{"formula": "(10-14) ilmenite-type magnesium metagermanate surface", "xc": "r2SCAN+U", "E_surf [J/m²]": 1.39}
{"formula": "orthorhombic indium vanadate", "sg": "Cmcm, no. 63", "case": "wavelength: 190, thickness: 2000, diameter: 50, bias: 3, gap: HSE06, bands: semilocal", "xc": "HSE06, with r2SCAN's spin-orbit correction", "calculated photodiode E_g [eV]": 4.71}
{"formula": "(20-21) trigonal Mo3W2Nb4 surface", "sg": "P-3m1, no. 164", "xc": "r2SCAN", "E_surf [J/m²]": 3.30}
{"formula": "Al10Si2O19", "sg": "Pm", "xc": "Boltzmann equation in r2SCAN", "r2SCAN BTE coherent share of κ_lat at 300 K [%]": 3.73, "r2SCAN Boltzmann-transport lattice thermal conductivity anisotropy (highest/lowest direction) at 300 K": 5.14, "κ_lat along the lowest-conductivity axis (T = 300 K, BTE, r²SCAN) [W/(m K)]": 6.90, "average phonon broadening relative to mode frequency at 300 K from the BTE with the r2SCAN functional [%]": 0.84, "average lattice thermal conductivity at 300 K (r2SCAN) [W/(m K)]": 16.88}